DFT results

At the TM level, Ru2FeAl (space group Fm-3m) (+1.6% biaxial strain in the (110) plane) (remark: not the ground state) shows a net magnetic moment μ of 0.8 μB per atom. According to PBEsol, monoclinic Gd₂Mn₂O₇ (space group C2/m) (on the lattice of Gd2Ti2O7) has a net magnetic moment μ of 1.8 μB per atom. According to r2SCAN+rVV10, monoclinic NiVO₄ (space group C2/m) (+3% uniaxial strain along [010]) has a net magnetic moment μ of 0.2 μB per atom. At the PBEsol level, monoclinic VSn₃S₆Se₂ (space group C2) shows a net magnetic moment μ of 0.1 μB per atom. At the PBEsol level, LaCmBr3Cl3 (space group P-6) (+3% uniaxial strain along [11-20], other dimensions held) shows a net magnetic moment μ of 0.9 μB per atom. According to PBEsol, La2CrCu3P4 (space group P-4m2) has a net magnetic moment μ of 0.4 μB per atom. According to r²SCAN, trigonal InMnVF₆ (space group P312) (-3.6% uniaxial strain along [11-20]) has a net magnetic moment μ of 0.8 μB per atom. At the MS0 level, cubic MnIrCoSn (space group F-43m) shows a net magnetic moment μ of 1.3 μB per atom. At the r²SCAN level, Co6NiGe4 (space group P3m1) shows a net magnetic moment μ of 0.6 μB per atom. According to HSE06, orthorhombic Fe₃Pt₄Al (space group Pmmm) has a net magnetic moment μ of 1.3 μB per atom. At the PBEsol level, tetragonal FePd₂Cu (space group I4/mmm) (spins parallel) shows a net magnetic moment μ of 0.9 μB per atom. At the r²SCAN level, tetragonal NpRh₂Ge₂ (space group I4/mmm) (+1.5% biaxial strain in the (110) plane, other dimensions held) shows a net magnetic moment μ of 0.9 μB per atom. According to r²SCAN, monoclinic Fe₁₀SnPb (space group C2/m) has a net magnetic moment μ of 2.2 μB per atom. According to PBEsol, tetragonal Co₃In₂ (space group P4/mmm) has a net magnetic moment μ of 0.4 μB per atom. According to PBEsol, Co2GaGe (space group Fm-3m) (on the lattice of Co2AlGe) has a net magnetic moment μ of 0.3 μB per atom. At the LDA level, CrP2Se6 (space group R3) shows a net magnetic moment μ of 0.2 μB per atom. According to MS1, tetragonal Pd₂CoIn (space group P4/mmm) has a net magnetic moment μ of 0.5 μB per atom. At the MS2 level, tetragonal CrPt₂Al (space group P4/mmm) (on the lattice of CrPt2Ga) shows a net magnetic moment μ of 0.0 μB per atom. At the HISS level, hexagonal Hf₂CuCo₃ (space group P6₃/mmc) shows a net magnetic moment μ of 0.5 μB per atom. At the PBEsol+SOC level, tetragonal UPdSb₂ (space group P4/nmm) shows a net magnetic moment μ of 0.0 μB per atom. At the BEEF-vdW level, orthorhombic IrIn₂BiO₈ (space group Cmmm) (-1.6% biaxial strain in the (001) plane) shows a net magnetic moment μ of 0.2 μB per atom. At the PBEsol+U level, trigonal BaMnOsO₆ (space group P312) (-4.5% biaxial strain in the (0001) plane, other dimensions held) shows a net magnetic moment μ of 0.6 μB per atom. According to TASK, rhombohedral Sb₄MnSe₈ (space group R-3m) (on the lattice of Ti4MnSe8) has a net magnetic moment μ of 0.3 μB per atom. According to MS1, cubic Pb₂FeNbO₆ (space group Fm-3m) (remark: not the ground state; doubtful: the cell isn't fully relaxed) has a net magnetic moment μ of 0.1 μB per atom.